Simulation summary

According to LDA, L12 Fe3Ni (Pm-3m) (remark: doubtful: it includes the strain energy of another functional's geometry) has a ΔH_mix from the Fm-3m end members Fe and Ni of 132.2 meV atom⁻¹.